Calculated properties

| compound | symmetry | system | theory | result |
|---|---|---|---|---|
| Tl2SnF6 | P-3m1, trigonal | - | PBEsol | elastic constant C33 40.02 GPa; elastic constant C44 12.16 GPa; Poisson's ratio (Hill) 0.335; vL (polycrystal) 2.670 km/s; transverse sound velocity vt of the polycrystalline aggregate 1.329 km/s; θD from the mean sound velocity 173.3 K |
| Co4NiSi10 | R-3m, rhombohedral | shear strain of +3% between the [1-100] and [0001] directions | r2SCAN | calculated Eg 0.00 eV |